Relaxed structures from a DFT study of a free-standing (101) film of 6 cation layers cut from rutile (P42/mnm) GeO2; 2×1 cell, with 1 × (3 O replaced by 2 N) on each face per 46 Å² cell

They can include metastable forms, forms that only their symmetry keeps from distorting, and reference structures, such as a clean host or a free molecule. Many lattices were held, and may come from another functional. Learned potentials proposed many of the starting structures, and made any amorphous part.

A film (24 Ge, 4 N and 42 O atoms), relaxed in r2SCAN+rVV10:
70
Lattice="8.8083 0 0 0 5.2593 0 0 0 29" pbc="T T F"
O 0.466 1.459 7.009
O 7.602 3.715 7.48
O 3.312 0.961 7.572
Ge 1.647 0.48 7.905
Ge 0.165 2.762 8.212
O 1.426 4.043 8.234
Ge 4.303 0.935 9.044
Ge 6.712 3.995 8.964
O 5.85 1.824 9.149
N 5.027 4.464 9.113
O 1.217 1.516 9.325
N 7.941 2.897 9.921
O 7.618 0.086 10.074
O 3.513 2.461 10.141
O 3.049 0.047 10.2
Ge 6.684 1.526 10.792
Ge 4.33 3.988 10.788
Ge 2.152 1.488 10.922
Ge 8.733 4.147 11.056
O 5.3 0.428 11.572
O 1.323 3.046 11.622
O 5.793 3.052 11.576
O 0.853 0.37 11.678
O 7.518 1.653 12.517
O 3.566 4.18 12.519
O 3.01 1.572 12.598
O 7.91 4.275 12.644
Ge 4.43 0.449 13.207
Ge 2.205 3.101 13.309
Ge 6.575 3.095 13.292
Ge 8.806 0.529 13.354
O 5.267 1.954 14
O 1.338 4.615 14.035
O 5.744 4.604 14.023
O 0.835 2.016 14.069
O 3.558 0.513 14.929
O 7.934 0.573 14.999
O 3.055 3.172 14.963
O 7.456 3.182 14.976
Ge 4.396 1.999 15.645
Ge 2.189 4.686 15.689
Ge 6.624 4.691 15.706
Ge 8.77 2.078 15.791
O 1.382 0.955 16.4
O 5.29 3.511 16.355
O 5.683 0.875 16.481
O 0.826 3.606 16.479
O 3.539 2.157 17.321
O 7.901 2.099 17.427
O 3.07 4.74 17.376
O 7.407 4.734 17.422
Ge 4.467 3.638 17.944
Ge 2.241 1.038 18.076
Ge 6.516 1.001 18.207
Ge 0.061 3.798 18.21
O 1.344 2.479 18.799
O 0.879 0.065 18.857
O 5.583 2.44 18.924
N 5.259 4.888 19.078
O 3.174 1.009 19.674
O 7.351 0.702 19.849
N 8.173 3.321 19.885
Ge 0.09 1.59 19.953
Ge 6.488 3.791 20.036
O 2.965 3.74 20.767
Ge 4.226 5.022 20.788
Ge 2.744 2.043 21.094
O 1.079 1.561 21.426
O 5.598 4.07 21.519
O 3.924 1.064 21.991

A film (24 Ge, 4 N and 42 O atoms), relaxed in r2SCAN+rVV10:
70
Lattice="8.8083 0 0 0 5.2593 0 0 0 29" pbc="T T F"
O 4.881 1.458 7.006
O 3.2 3.707 7.476
O 7.725 0.963 7.572
Ge 6.061 0.481 7.906
Ge 4.575 2.76 8.207
O 5.832 4.046 8.238
Ge 8.713 0.943 9.045
Ge 2.308 3.98 8.96
O 1.453 1.83 9.147
N 0.63 4.472 9.119
O 5.633 1.521 9.322
N 3.544 2.887 9.915
O 3.218 0.076 10.069
O 7.926 2.472 10.145
O 7.462 0.057 10.202
Ge 2.289 1.517 10.79
Ge 8.745 4.002 10.796
Ge 6.565 1.498 10.922
Ge 4.337 4.134 11.045
O 0.903 0.435 11.581
O 1.394 3.049 11.572
O 5.741 3.049 11.625
O 5.265 0.361 11.663
O 3.118 1.639 12.512
O 7.983 4.202 12.526
O 7.425 1.583 12.602
O 3.511 4.251 12.635
Ge 0.034 0.488 13.231
Ge 4.41 0.491 13.327
Ge 2.153 3.073 13.287
Ge 6.647 3.122 13.313
O 0.841 1.981 14.029
O 5.271 1.988 14.036
O 1.326 4.599 14.018
O 5.774 4.622 14.036
O 3.538 0.541 14.962
O 7.968 0.549 14.969
O 3.035 3.166 14.961
O 7.483 3.189 14.98
Ge 4.398 2.039 15.671
Ge 2.162 4.666 15.685
Ge 6.656 4.715 15.71
Ge 8.775 2.041 15.766
O 1.384 0.946 16.396
O 5.297 3.537 16.363
O 5.691 0.891 16.486
O 0.825 3.586 16.471
O 3.543 2.168 17.335
O 7.906 2.094 17.417
O 3.068 4.739 17.373
O 7.414 4.739 17.426
Ge 4.472 3.653 17.954
Ge 2.244 1.031 18.076
Ge 6.519 1.013 18.208
Ge 0.063 3.785 18.201
O 1.347 2.471 18.796
O 0.881 0.057 18.852
O 5.591 2.453 18.928
N 5.264 4.901 19.083
O 3.175 1.004 19.677
O 7.354 0.698 19.851
N 8.179 3.315 19.879
Ge 0.095 1.585 19.952
Ge 6.502 3.809 20.038
O 2.976 3.737 20.762
Ge 4.232 5.024 20.792
Ge 2.747 2.042 21.093
O 1.082 1.56 21.426
O 5.609 4.079 21.522
O 3.925 1.065 21.994

A film (24 Ge, 4 N and 42 O atoms), relaxed in r2SCAN+rVV10:
70
Lattice="8.8083 0 0 0 5.2593 0 0 0 28.9" pbc="T T F"
O 0.478 1.475 7.008
O 7.615 3.73 7.481
O 3.324 0.976 7.571
Ge 1.66 0.495 7.903
Ge 0.177 2.776 8.212
O 1.439 4.058 8.231
Ge 4.314 0.949 9.044
Ge 6.727 4.015 8.965
N 5.04 4.478 9.115
O 5.86 1.838 9.152
O 1.228 1.529 9.324
N 7.952 2.914 9.922
O 7.632 0.103 10.075
O 3.522 2.477 10.139
O 3.061 0.062 10.197
Ge 6.695 1.541 10.794
Ge 4.342 4.001 10.788
Ge 2.163 1.501 10.921
Ge 8.746 4.161 11.057
O 5.315 0.44 11.575
O 1.33 3.054 11.627
O 5.8 3.062 11.583
O 0.869 0.379 11.682
O 7.535 1.671 12.516
O 3.571 4.198 12.514
O 3.027 1.588 12.594
O 7.914 4.294 12.641
Ge 4.439 0.463 13.208
Ge 2.218 3.11 13.31
Ge 6.588 3.107 13.297
Ge 0.006 0.539 13.355
O 5.295 1.951 14.017
O 1.336 4.614 14.045
O 5.742 4.607 14.028
O 0.854 2.014 14.078
O 3.555 0.531 14.923
O 3.085 3.186 14.948
O 7.924 0.599 14.994
O 7.48 3.214 14.972
Ge 4.415 1.994 15.66
Ge 2.204 4.679 15.689
Ge 6.621 4.711 15.706
Ge 8.771 2.084 15.788
O 1.358 0.928 16.421
O 5.323 3.491 16.373
O 5.669 0.839 16.528
O 0.88 3.566 16.502
O 3.479 2.214 17.295
O 3.111 4.765 17.341
O 7.886 2.147 17.423
O 7.47 4.767 17.404
Ge 4.48 3.646 17.949
Ge 2.269 1.036 18.052
Ge 8.807 3.663 18.177
Ge 6.491 0.819 18.329
O 0.951 5.172 18.844
O 5.472 2.299 18.854
O 1.208 2.37 18.902
N 5.352 4.732 19.143
O 3.203 0.909 19.589
O 8.07 3.808 19.827
Ge 0.287 1.152 20.017
N 7.312 1.212 20.05
Ge 6.593 2.956 20.171
O 3.124 3.565 20.825
Ge 4.511 4.722 20.816
Ge 2.94 1.839 21.056
O 1.255 1.411 21.474
O 5.742 3.616 21.557
O 4.169 0.842 21.892

A film (24 Ge, 4 N and 42 O atoms), relaxed in r2SCAN+rVV10:
70
Lattice="8.8083 0 0 0 5.2593 0 0 0 28.4" pbc="T T F"
O 6.554 4.137 7.02
O 8.06 1.344 7.231
O 3.656 3.608 7.312
Ge 5.306 3.158 7.922
Ge 6.815 0.292 8.063
Ge 0.107 2.305 8.417
N 0.796 4.015 8.634
N 5.669 1.566 8.688
Ge 2.593 3.996 8.681
O 1.497 1.386 8.896
O 5.466 4.294 9.232
O 7.619 0.216 9.742
O 7.842 2.754 9.834
O 3.182 0.008 9.859
O 3.424 2.825 9.871
Ge 2.231 1.496 10.55
Ge 6.518 1.563 10.525
Ge 0.031 4.204 10.5
Ge 4.475 4.174 10.721
O 0.92 0.38 11.312
O 1.304 3.018 11.314
O 5.309 0.425 11.395
O 5.688 2.98 11.406
O 3.094 1.636 12.227
O 7.495 1.623 12.207
O 7.921 4.272 12.175
O 3.541 4.277 12.316
Ge 4.409 0.514 13.049
Ge 8.798 0.47 12.964
Ge 2.192 3.116 12.981
Ge 6.651 3.083 12.994
O 0.9 1.946 13.728
O 1.315 4.587 13.743
O 5.751 4.585 13.734
O 5.277 1.982 13.781
O 7.954 0.564 14.641
O 7.524 3.189 14.624
O 3.514 0.568 14.687
O 3.061 3.189 14.676
Ge 0.058 2.043 15.39
Ge 4.381 2.059 15.443
Ge 2.183 4.666 15.432
Ge 6.624 4.653 15.363
O 5.741 0.879 16.1
O 1.318 0.871 16.217
O 0.89 3.515 16.189
O 5.298 3.527 16.185
O 7.895 2.164 16.984
O 7.519 4.73 17.009
O 3.505 2.139 17.103
O 3.12 4.769 17.093
Ge 6.68 0.982 17.684
Ge 2.236 0.941 17.905
Ge 8.723 3.578 17.868
Ge 4.437 3.666 17.864
O 5.629 2.332 18.537
O 1.237 2.392 18.566
O 5.388 5.148 18.555
O 1.014 4.931 18.654
O 7.674 0.861 19.171
O 3.7 3.766 19.515
Ge 4.797 1.163 19.728
N 7.872 3.585 19.707
N 3 1.137 19.772
Ge 2.307 2.846 19.985
Ge 0.207 4.862 20.331
Ge 7.513 1.997 20.481
O 5.864 1.547 21.095
O 1.448 3.807 21.167
O 8.76 1.015 21.38

A film (24 Ge, 4 N and 42 O atoms), relaxed in r2SCAN+rVV10:
70
Lattice="8.8083 0 0 0 5.2593 0 0 0 28.5" pbc="T T F"
O 2.04 4.195 6.99
O 3.589 1.334 7.335
O 7.902 3.667 7.348
Ge 0.765 3.232 7.807
Ge 2.311 0.321 8.082
O 0.957 1.515 8.086
Ge 4.422 2.283 8.572
N 5.135 4.015 8.748
Ge 6.921 4.001 8.793
O 5.88 1.395 8.967
O 0.975 4.276 9.21
O 3.022 0.232 9.8
N 3.285 2.75 9.905
O 7.825 2.805 9.941
O 7.561 5.257 9.97
Ge 6.587 1.478 10.626
Ge 4.321 4.15 10.579
Ge 0.079 4.151 10.785
Ge 2.305 1.567 10.87
O 5.214 0.383 11.383
O 5.691 3.011 11.417
O 0.918 0.446 11.463
O 1.267 2.992 11.573
O 7.471 1.606 12.317
O 3.473 4.302 12.338
O 7.954 4.271 12.396
O 3.095 1.648 12.486
Ge 4.415 0.456 13.121
Ge 8.801 0.51 13.134
Ge 6.585 3.086 13.059
Ge 2.21 3.167 13.182
O 5.727 4.579 13.828
O 0.89 1.979 13.902
O 5.274 1.957 13.862
O 1.324 4.631 13.908
O 7.477 3.178 14.736
O 3.533 0.554 14.814
O 7.938 0.575 14.781
O 3.08 3.218 14.822
Ge 0.029 2.073 15.533
Ge 6.616 4.642 15.477
Ge 4.392 2.043 15.55
Ge 2.188 4.701 15.589
O 5.745 0.879 16.215
O 0.88 3.538 16.324
O 5.291 3.527 16.299
O 1.309 0.895 16.363
O 7.884 2.181 17.123
O 7.51 4.735 17.134
O 3.506 2.143 17.222
O 3.113 4.781 17.236
Ge 6.674 0.984 17.808
Ge 2.229 0.962 18.041
Ge 8.718 3.598 18.004
Ge 4.432 3.665 17.984
O 5.625 2.336 18.659
O 1.234 2.411 18.702
O 5.381 5.153 18.672
O 1.008 4.947 18.793
O 7.665 0.868 19.297
O 3.702 3.772 19.642
Ge 4.792 1.166 19.849
N 7.866 3.596 19.842
N 2.995 1.148 19.901
Ge 2.308 2.859 20.12
Ge 0.204 4.869 20.47
Ge 7.504 2.004 20.607
O 5.855 1.551 21.218
O 1.449 3.819 21.304
O 8.751 1.025 21.51
